Simulation summary

formula	space group	case	functional	remark	result
L12 TaCo3	Pm-3m	+1.5% biaxial strain in the (110) plane	r2SCAN+rVV10	-	density of states within about 0.2 eV of the Fermi level 0.725 states/eV per atom; mean Fermi velocity 2.950 10⁵ m/s
CHfNV	R3m, No. 160	-	TPSS	-	density of states within about 0.2 eV of the Fermi level 0.435 states/eV per atom; mean Fermi velocity 4.131 10⁵ m/s
SiTi	Pm3̄m, No. 221	-	DFT (LDA)	-	density of states within about 0.2 eV of the Fermi level 1.533 states/eV per atom; mean Fermi velocity 2.659 10⁵ m/s; energy relative to the Pnma structure 511.9 meV/atom
LiPbSi	P6₃/mmc, No. 194	-	LAK	doubtful	density of states within about 0.2 eV of the Fermi level 0.345 states/eV per atom